First-principles data

Q: What does DFT-r2SCAN give for Ba2BiScO6 [Fm-3m]?
A: The maximum phonon frequency is 713 1/cm, the DOS-weighted average phonon frequency ωav is 276 1/cm, the first-moment Debye temperature is 530 K, the largest gap in the vibrational density of states (VDOS) is 109 1/cm, the zero-point vibrational energy is 51.4 meV atom⁻¹ and the specific heat cv at 298 K is 0.335 J/(g K).

Q: What does r2SCAN+rVV10 give for BiIn2Se4 [P4/nnc]?
A: The maximum phonon frequency is 245 1/cm, the DOS-weighted average phonon frequency ωav is 123 1/cm, the first-moment Debye temperature is 237 K, the largest gap in the vibrational density of states (VDOS) is 11 1/cm, the zero-point vibrational energy is 23.0 meV atom⁻¹ and the specific heat cv at 298 K is 0.223 J/(g K).

Task: estimate the DFT-r2SCAN result for CaRhF6 [P312].
Answer: maximum phonon frequency 661 1/cm, highest zone-centre LO frequency 660 1/cm, DOS-weighted average phonon frequency ωav 276 1/cm, first-moment Debye temperature 529 K, largest gap in the vibrational density of states (VDOS) 92 1/cm and zero-point vibrational energy 51.3 meV atom⁻¹

Task: estimate the r2SCAN+U result for La2ZnNiO6 [R-3].
Answer: maximum phonon frequency 676 1/cm, DOS-weighted average phonon frequency ωav 317 1/cm, first-moment Debye temperature 608 K, largest gap in the vibrational density of states (VDOS) 18 1/cm, zero-point vibrational energy 59.0 meV atom⁻¹ and specific heat cv at 298 K 0.402 J/(g K)